hydroxylated (0001) slab of wurtzite ZnO (bridging OH: 5.6 nm⁻²), surface O atom (bonded to Zn, and to Si of the adsorbate; accepting an H bond from O; 0.7 Å above the adsorbate-free surface's top heavy atom) beside reacted Si2Cl6 (split into Cl5Si2 (on O) and Cl (on Zn)), coverage 0.92 per nm² | r2SCAN+rVV10 (remark: the slab has an unscreened polarization field; other products may be lower) | bond length O-Zn 1.98 Å | bond length O-Si (to the adsorbate) 1.57 Å | hydrogen-bond length from H to its acceptor (accepted from O) 1.77 Å